Task: estimate the HSE06 hybrid DFT result for the strontium iron cobalt silicide SrFeCoSi<sub>2</sub> (I-4m2, #119) (remark: without LO-TO splitting).
Answer: highest-frequency Γ mode without LO–TO splitting 437 1/cm

Task: estimate the HSE06 hybrid DFT result for the scandium titanium silicide ScTi<sub>2</sub>Si<sub>2</sub> (P4/mbm, #127).
Answer: calculated band gap E<sub>g</sub> 0.0 eV

Task: estimate the r2SCAN meta-GGA result for InGa<sub>5</sub>BSb<sub>7</sub> (R3m, #160).
Answer: lowest optical-branch frequency at the BZ center (negative for an imaginary mode) 26.89 1/cm

Q: What does PET-MAD-S 1.6 (machine-learned potential) give for the zinc lead phosphide ZnPbP<sub>2</sub> (P-4m2, #115)?
A: The lowest optical-branch frequency at the BZ center (negative for an imaginary mode) is 64.18 1/cm.